Formula, Case, Method, Remark, Result
unmodified HfO2(-111) in the monoclinic phase, "ordered monolayer of the amine C6H7N (R-NH2 → RNH2*, R = phenyl), surface density 2.29 molecules per nm², 1 in each cell", BEEF-vdW on rev-vdW-DF2 geometries, not checked against measurements, reaction energy per molecule relative to the uncoated surface and gas-phase molecules (negative = favorable) -1.22 eV
bare (111)-oriented Cu2O surface, "ordered monolayer of the sulfonic acid C6H6O3S (R-SO3H → RSO3* + H*, R = phenyl, H* on a surface anion), surface density 3.23 molecules per nm², 1 in each cell", BEEF-vdW on rev-vdW-DF2 geometries, not checked against measurements; a non-stoichiometric surface may be more stable; includes a rearrangement of the surface, reaction energy per molecule relative to the uncoated surface and gas-phase molecules (negative = favorable) -2.11 eV
unmodified WO3(001) in the monoclinic phase, "ordered monolayer of the thiol C11H22S (R-SH → RS* + H*, R = undec-10-enyl, H* on a surface anion), surface density 1.84 molecules per nm², 1 in each cell", rev-vdW-DF2, "not checked against measurements; protons moved, so the layer isn't quite the equation's product", reaction energy per molecule relative to the uncoated surface and gas-phase molecules (negative = favorable) -1.67 eV; energy change per unit area on reaction of the gas with the uncoated surface (negative if energy is released) -3.1 eV/nm²
Mo(110) (clean surface), "ordered monolayer of the alcohol C12H26O (R-OH → RO* + ½ H2, R = dodecyl), surface density 4.09 molecules per nm², 2 in each cell", r2SCAN+rVV10 on rev-vdW-DF2 geometries, not checked against measurements, reaction energy per molecule relative to the uncoated surface and gas-phase molecules (negative = favorable) -2.74 eV; WF of the uncoated surface 4.77 eV
Co(0001) (clean surface), "ordered monolayer of the thiol C4H10S (R-SH → RS* + ½ H2, R = butyl), surface density 5.44 molecules per nm², 2 in each cell", r2SCAN+rVV10 on rev-vdW-DF2 geometries, not checked against measurements, reaction energy per molecule relative to the uncoated surface and gas-phase molecules (negative = favorable) -2.01 eV; WF of the uncoated surface 5.11 eV
Cu(111) (clean surface), "ordered monolayer of the alkyne C6H10 (R-C≡CH → RCC* + ½ H2, R = butyl), surface density 3.64 molecules per nm², 1 in each cell", rev-vdW-DF2, not checked against measurements, reaction energy per molecule relative to the uncoated surface and gas-phase molecules (negative = favorable) -0.98 eV; energy change per unit area on reaction of the gas with the uncoated surface (negative if energy is released) -3.6 eV/nm²; WF of the uncoated surface 5.07 eV
hydroxyl-covered (0001) plane of α-phase Al2O3 with 15.3 × 10¹⁴ bridging OH groups per cm², "ordered monolayer of the silanetriol C11H26O4Si (O-H* + R-Si(OH)3 → O-Si(OH)2R* + H2O, R = 11-hydroxyundecyl), surface density 5.11 molecules per nm², 1 in each cell", rev-vdW-DF2, not checked against measurements; the silanes aren't cross-linked, reaction energy per molecule relative to the uncoated surface and gas-phase molecules (negative = favorable) -0.87 eV; energy change per unit area on reaction of the gas with the uncoated surface (negative if energy is released) -4.4 eV/nm²
"TiO2(101) (anatase, clean surface)", "ordered monolayer of the amine C4H11N (R-NH2 → RNH2*, R = butyl), surface density 3.45 molecules per nm², 2 in each cell", r2SCAN+rVV10 on rev-vdW-DF2 geometries, not checked against measurements, reaction energy per molecule relative to the uncoated surface and gas-phase molecules (negative = favorable) -1.58 eV
"silanol-terminated alpha-quartz SiO2(0001) (9.7 OH nm⁻², all geminal)", "ordered monolayer of the aminosilane C15H35NSi (O-H* + R-SiMe2(NMe2) → O-SiMe2R* + HNMe2, R = undecyl), surface density 3.25 molecules per nm², 2 in each cell", rev-vdW-DF2, not checked against measurements, reaction energy per molecule relative to the uncoated surface and gas-phase molecules (negative = favorable) -0.82 eV; energy change per unit area on reaction of the gas with the uncoated surface (negative if energy is released) -2.7 eV/nm²
bare W(110), "ordered monolayer of the phosphonic acid C10H6F17O3P (R-PO(OH)2 → RPO3H* + ½ H2, R = 1H,1H,2H,2H-perfluorodecyl), 2.83 molecules per nm², 1 per cell", BEEF-vdW on rev-vdW-DF2 geometries, not checked against measurements, reaction energy per molecule relative to the uncoated surface and gas-phase molecules (negative = favorable) -2.80 eV; WF of the uncoated surface 5.07 eV
"OH/NH-terminated β-Si3N4(0001) (6.0 and 6.0 nm⁻², respectively)", "ordered monolayer of the aminosilane C12H29NSi (O-H* + R-SiMe2(NMe2) → O-SiMe2R* + HNMe2, R = octyl), surface density 2 molecules per nm², 1 in each cell", optB88-vdW on rev-vdW-DF2 geometries, not checked against measurements, reaction energy per molecule relative to the uncoated surface and gas-phase molecules (negative = favorable) -1.67 eV
unmodified ZrO2(-111) in the monoclinic phase, "ordered monolayer of the thiol C4H10S (R-SH → RS* + H*, R = butyl, H* on a surface anion), surface density 2.25 molecules per nm², 1 in each cell", optB88-vdW on rev-vdW-DF2 geometries, not checked against measurements, reaction energy per molecule relative to the uncoated surface and gas-phase molecules (negative = favorable) -1.87 eV
Ru(0001) (clean surface), "ordered monolayer of the phosphonic acid C12H11O3P (R-PO(OH)2 → RPO3H* + ½ H2, R = biphenyl-4-yl), surface density 4.54 molecules per nm², 2 in each cell", BEEF-vdW on rev-vdW-DF2 geometries, not checked against measurements, reaction energy per molecule relative to the uncoated surface and gas-phase molecules (negative = favorable) -1.76 eV; WF of the uncoated surface 5.23 eV
H-passivated Si(111) surface with one H per top-layer Si, "ordered monolayer of the alkyne C6H10 (Si-H* + R-C≡CH → Si-CH=CHR*, R = butyl), surface density 3.13 molecules per nm², 2 in each cell", r2SCAN+rVV10 on rev-vdW-DF2 geometries, not checked against measurements, reaction energy per molecule relative to the uncoated surface and gas-phase molecules (negative = favorable) -2.34 eV
bare wurtzite ZnO(10-10), "ordered monolayer of the thiol C8H18S (R-SH → RS* + H*, R = octyl, H* on a surface anion), 4.47 molecules per nm², 3 per cell", r2SCAN+rVV10 on rev-vdW-DF2 geometries, not checked against measurements, reaction energy per molecule relative to the uncoated surface and gas-phase molecules (negative = favorable) -2.49 eV